Mo vacancy in Al8Mo3 (space group C2/m) (cell with β = 101°) was studied in r²SCAN (remark: this method missed its lab check on diffusion in compounds; a lower path may exist; uses lower magnetic states in which it wasn't relaxed; the path runs obliquely to this direction), where its Em (∥ a) equals 4.55 eV and its total activation enthalpy of diffusion along [100], ΔHf + ΔHm, at stoichiometry and 300 °C equals 6.42 eV. Within LAK on r2SCAN geometries, a Ga atom (neighbours O at 1.82, 1.84 and 1.94 Å; nearest metal In at 3.14 Å; 1.57 Å from the defect) with the most spin in its sphere at an O vacancy (charge +1; the missing O was bonded to 2 In and 1 Ga; nearest metals Ga at 1.6 Å, In at 2.5 Å, In at 2.6 Å, Zn at 2.9 Å and Ga at 2.9 Å) in amorphous 2:3:1 indium-gallium-zinc oxide (remark: not checked against measurements; a learned potential made the glass; the isotropic part lacks core polarization; this form is never the stable one in HSE06) is found to have a ⁶⁹Ga Fermi-contact hyperfine constant of 2074 MHz, a smallest-magnitude principal value of the ⁶⁹Ga hyperfine tensor of 2004 MHz, a principal ⁶⁹Ga hyperfine coupling constant of intermediate magnitude of 2006 MHz and a ⁶⁹Ga hyperfine coupling Azz (largest-magnitude principal value) of 2213 MHz. Within HSE06 on r2SCAN geometries, an O atom (bonded to 1 In and 2 Ga; 2.81 Å from the defect) at an O vacancy holding two H (charge +2; as one H on metal and a hydroxyl; the missing O was bonded to 3 In and 1 Ga; nearest metals In at 2.1 Å, Ga at 2.1 Å, In at 2.4 Å, In at 2.6 Å and In at 3.3 Å) in a-InGaO (In:Ga = 2:1) (remark: such values missed their lab check; a learned potential made the glass) is found to have a NQCC C_Q for ¹⁷O of 6.28 MHz. a polar o-phase (Pca21) HfO2 (010) film with 2 layers of metal ions and vacuum on both sides (bulk polarization along c, pristine surfaces) was studied in one-shot HSE06 on r2SCAN+rVV10 orbitals and geometries (remark: not checked against measurements; the k-mesh can miss a band edge), where its average bulk-based EA of the two surfaces equals 2.00 eV. The reaction Al(CH3)3(g) → Al(CH3)2* + CH3* (dissociative adsorption; Al(CH3)2 goes to the C atom and CH3 to the Si atom) at an atom of a step's edge and a top atom bonded to it (bare C and bare Si) on H-precovered 4H-SiC(0001) surface with bilayer steps, bare only where the reaction needs open sites (slab model with a 2.62 nm² lateral cell) was studied in RPBE//r2SCAN+rVV10 (remark: not checked against measurements), where its product energy referenced to the separated reactants equals -2.10 eV. the aqueous half-reaction [Co(C2H3O2)(H2O)5]²⁺ + e⁻ ⇌ [Co(C2H3O2)(H2O)5]⁺ (ligand, in any protonation state: acetate) was studied in ωB97M-V/C-PCM//B3LYP-D4 with no outer waters and a literature proton hydration energy (remark: the same calculation in ωB97M-V/SMD missed its lab check), where its standard potential E° vs. SHE equals 2.69 V. Within r²SCAN, the Σ3 (441)/(225)[1-10] asymmetric tilt grain boundary in diamond-cubic Si is found to have a smallest Si-Si interatomic spacing of 2.31 Å. Ti(NH2)I3* → Ti(NH2)I2* + I* on N/Ti-terminated TiN(100) was studied in rev-vdW-DF2 (remark: this method puts whole depositions too far uphill), where its ΔE of reaction with adsorbates at infinite separation equals 0.68 eV. interstitial C atom at the (131) twin interface of TiSi2 (C54) (most stable site, one solute atom per 0.73 nm², with a the shortest axis and c the longest) was studied in r²SCAN, where its closest C-Si separation at the solute atom equals 1.85 Å, its closest C-Ti separation at the solute atom equals 2.03 Å, its net atomic charge of the C solute (Bader) equals -2.72 e and its Voronoi volume VV of solute C equals 8.4 Å³. L12 Pt3Ti was studied in r2SCAN + Boltzmann transport with electron-phonon scattering (remark: this method missed its lab check), where its ρph(295 K) equals 13.9 μΩ-cm and its electron mean free path λ at 295 K, from the ρλ product and the phonon-limited resistivity equals 25.7 nm. Ti migration by the vacancy mechanism in fcc Ir (space group Fm-3m) (path: the lowest for long-range travel, on Ir's site, paired with a vacancy of Ir) was studied in RPBE, where its migration energy barrier equals 2.47 eV. a free-standing (110) film of 10 cation layers cut from rock salt (Fm-3m) MgO (2×2 cell, with 2 HF taken up on each face per 50 Å² cell) was studied in r2SCAN+rVV10 (remark: not checked against measurements), where its vertical distance from cation layer 1 to cation layer 2, counted from the surface and averaged over the upper and lower faces equals 1.441 Å, its vertical distance from cation layer 2 to cation layer 3, counted from the surface and averaged over the upper and lower faces equals 1.496 Å, its vertical distance from cation layer 3 to cation layer 4, counted from the surface and averaged over the upper and lower faces equals 1.480 Å, its vertical distance from cation layer 4 to cation layer 5, counted from the surface and averaged over the upper and lower faces equals 1.480 Å and its vertical distance from cation layer 5 to cation layer 6, counted from the surface and averaged over the upper and lower faces equals 1.483 Å. Ba-doped tetragonal (P42/nmc) HfO2 with Ba on 6.25% of cation sites and compensating vacancies on 3.12% of O sites (fully relaxed, single Hf30Ba2O62 SQS) was studied in r²SCAN (remark: not checked against measurements; the tetragonal cell is distorted, and is tetragonal only on average), where its average ion-clamped dielectric constant ε∞ equals 4.64. A surface Al atom (bonded to 6 Ru and 2 Al, and to Si of the adsorbate; 0.2 Å above the adsorbate-free surface's top heavy atom) beside reacted SiH3(NiPr2) (split into C6H15NSi (on Al and Ru) and 2 × H (on Ru)) on clean RuAl(110) surface (adsorbed at a surface density of 1.00 × 10¹⁴ per cm²) was studied in r2SCAN ΔSCF on r2SCAN+rVV10 geometries (remark: its lab check passed, but had no case like this; other products may be lower), where its binding energy offset of the aluminum 2p3/2 photoemission peak from the substrate's own peak equals 0.67 eV, its initial-state component of the Al 2p3/2 binding energy shift with respect to the substrate line equals 0.76 eV and its final-state (screening) contribution to the Al 2p3/2 binding energy shift from the substrate line equals -0.09 eV. Within transition-state theory on HSE06-D3(BJ)//r2SCAN+rVV10, the reaction MoCl5 → MoCl4* + Cl* at a full inhibitor layer of trichloro(propyl)silane (bound by Si(nPr)Cl3 + H* → SiC3H7Cl2* + HCl; 2.7 per nm²), less one molecule per cell, on amorphous Al2O3 with 7.2 OH per nm² (1.11 nm² cell, gas at 10 Pa) (remark: not checked against measurements; one patch of a glass that a learned potential made; the product can fall back, so it assumes a further step that takes 1 s; the slab has a lower form; with estimated vibrations) is found to have a log10 of the site-normalized net reaction rate in s⁻¹ at 250 °C, with competing channels neglected of -8.6, a log10 of the site-normalized net reaction rate in s⁻¹ at 400 °C, with competing channels neglected of -9.2 and a log10 of the site-normalized net reaction rate in s⁻¹ at 550 °C, with competing channels neglected of -10.0. A Zn atom (with a share of the trapped electrons; neighbours O at 1.99, 1.99 and 2.01 Å; nearest metal Zn at 2.64 Å; 1.71 Å from the defect) at an O vacancy (charge 0; the missing O was bonded to 4 Zn; nearest metals Zn at 1.7 Å, Zn at 1.8 Å, Zn at 2.0 Å, Zn at 2.1 Å and Zn at 2.8 Å) in amorphous 1:1:4 indium-gallium-zinc oxide was studied in HSE06 on r2SCAN geometries (remark: such values missed their lab check; a learned potential made the glass), where its electric quadrupole interaction constant C_Q(⁶⁷Zn) equals -5.3 MHz and its asymmetry parameter of the nuclear quadrupole interaction equals 0.86. Within CCSD(T)//ωB97X-D3(BJ), gaseous CoHCl (name: chlorohydridocobalt) (remark: not checked against measurements) is found to have a vertical ionisation energy (VIE) of 10.78 eV, an adiabatic ionization potential with rearrangement of the cation of 8.70 eV, a vertical first electron affinity of 2.02 eV, an adiabatic electron affinity (AEA) of 2.01 eV and a vertical detachment energy of the anion of 2.05 eV. Within r2SCAN+rVV10, the polar Pca2₁ phase of HfO2 with 6.25 cat.% C (fully relaxed, single Hf30C2O64 SQS) (remark: not checked against measurements) is found to have an a-axis lattice constant of 5.225 Å, a b of 5.029 Å and a unit-cell edge c of 5.045 Å. The etch step (*Ge)2(*GeH)SiH + H2O(g) → (*Ge)(*GeH)SiH(OH) + *GeH (H2O breaking the Si-Ge back bond) on Si0.5Ge0.5(100)-(2×1), with one H on each dimer atom (at the Si that starts bonded to H at 1.49, Ge at 2.38, Ge at 2.39 and Ge at 2.45 Å, whose 2.39 Å bond breaks, 1.22 nm² cell) was studied in r2SCAN+rVV10 (remark: one random arrangement of the alloy), where its Si-O distance at the transition state (a bond that the reaction forms) equals 1.83 Å, its Ge-H distance at the transition state (a bond that the reaction forms) equals 2.02 Å, its oxygen–hydrogen separation in the transition state for the bond that breaks equals 1.07 Å and its silicon–germanium separation in the transition state for the bond that breaks equals 3.14 Å. Within HSE06 on r2SCAN geometries, an In atom (bonded to 5 O at 2.09 to 2.22 Å) in a-InGaZnO4 (cooling rate 3 K/ps) (pristine, quenched model 7) (remark: such values missed their lab check, which had only other elements; a learned potential made the glass) is found to have a ¹¹⁵In quadrupolar coupling constant C_Q of 136 MHz. Within r2SCAN-D4//ωB97X-D3(BJ), gaseous MoO2Cl2 (name: dichlorodioxomolybdenum) (remark: not checked against measurements) is found to have a vertical ionisation energy (VIE) of 11.64 eV, an adiabatic IP of 11.37 eV, a vertical first electron affinity of 1.67 eV, an adiabatic electron affinity (AEA) of 2.40 eV and a vertical detachment energy of the anion of 2.81 eV. Within rev-vdW-DF2//r2SCAN+rVV10, the reaction Cl(g) → Cl(surface) on Ru(0001), with a quarter layer of O in hcp hollows (2×2), after adsorbing 4.0 Cl per nm² (1.01 nm² cell) (remark: r2SCAN+rVV10 missed its lab check; a rebuilt layer, which a real surface needn't reach) is found to have an average ΔE of reaction over the coverage range from zero to the present coverage of -3.53 eV. Within LDA, R-stacked bilayer H-MoTe2 in the AbA BcB configuration (εxx = εyy = -2%, atomic planes listed from the bottom, A/B/C for anions and a/b/c for cations) (remark: not checked against measurements) is found to have a distance from the top atomic plane of the lower layer to the bottom atomic plane of the upper layer of 3.391 Å, an electrostatic potential of the top vacuum region relative to the bottom one of -55.2 mV, an interlayer shear mode of rigid layers of 17.2 cm⁻¹, a wavenumber of the rigid-layer breathing mode of 24.4 cm⁻¹, a VB1–VB2 splitting at K of 67 meV and a change in average atomic-site electrostatic potential from the bottom layer to the top layer of -49.9 mV. Within r2SCAN on r2SCAN+rVV10 geometries, a free-standing (112) film of 6 cation layers cut from anatase (I41/amd) TiO2 (with 4 H2O taken up on each face per 29 Å² cell) (remark: not checked against measurements; some molecules are loosely bound and turn easily; sensitive to the arrangement of H) is found to have a vacuum-level difference ΔE_vac between the two sides (absolute value) of 0.00 eV.